[HSE06] LaYO3 in Ibca: theoretical lowest direct bandgap = 5.23 eV
[r²SCAN] Mg3MoO6 in R-3: theoretical lowest direct bandgap = 2.92 eV
[HSE06] BaGeS3 in P2_1/c: theoretical lowest direct bandgap = 3.62 eV, theoretical band gap including spin-orbit coupling = 3.46 eV
[HSE06] Bi2SeS2 in R-3m: theoretical lowest direct bandgap = 1.41 eV
[HSE06] cotunnite-type CaF2: theoretical lowest direct bandgap = 10.14 eV [expt.: CaF2 (fluorite, Fm-3m): smallest direct gap 11.7 eV (single crystal, Γ15-Γ1 interband transition, above exciton peak, reflection spectra)]
[HSE06] Ba2CaP2 in Cmcm: theoretical lowest direct bandgap = 1.36 eV, theoretical band gap including spin-orbit coupling = 1.36 eV
[r²SCAN] Cr4Al in I4/m: theoretical lowest direct bandgap = 0.40 eV
[HSE06] Ba2Zn3As2O2 in I4/mmm: theoretical lowest direct bandgap = 1.16 eV, theoretical band gap including spin-orbit coupling = 0.95 eV
[HSE06] Ba2CuO2Se in C2/m: theoretical lowest direct bandgap = 1.69 eV
[HSE06] Mg4OSe3 in Pmn21: theoretical lowest direct bandgap = 3.19 eV, theoretical band gap including spin-orbit coupling = 3.07 eV
[r²SCAN+rVV10] CsSO2F in P2_1/m: theoretical lowest direct bandgap = 4.63 eV
[r²SCAN] BaTe2 in I4/mcm: theoretical lowest direct bandgap = 1.53 eV
[HSE06] LaVN3 in P1: theoretical lowest direct bandgap = 2.01 eV
[HSE06] Ca3AsBr3 in Pm-3m: theoretical lowest direct bandgap = 2.53 eV, theoretical band gap including spin-orbit coupling = 2.45 eV
[HSE06] hexagonal GeSb4Te7: theoretical lowest direct bandgap = 0.59 eV
[HSE06] weberite-type Y3TaO7 in C222_1: theoretical lowest direct bandgap = 5.43 eV, theoretical band gap including spin-orbit coupling = 5.13 eV